DFT results

| Compound | System | Method | Ni–O(ligand) distance [Å] | r(Ni-OH) [Å] | Shortest Ni–O_w bond distance [Å] | Longest Ni–water bond distance [Å] |
|---|---|---|---|---|---|---|
| aqueous-phase [Ni(H3SiO4)(OH)(H2O)4] | octahedral, triplet, ligand bound by 1 O, protonated at O ×3; ligand, in any protonation state: silicate | B3LYP-D4/C-PCM with no outer waters | 2.035 | 2.019 | 2.141 | 2.154 |